Computed values

Ga6AsBi5 (space group C222) by DFT-PBEsol -> atomic volume 30.0 A^3/atom
tantalum selenide Ta2Se3 (space group P21/m), (001) in-plane biaxial strain of +3% by DFT (r2SCAN) -> atomic volume 21.2 A^3/atom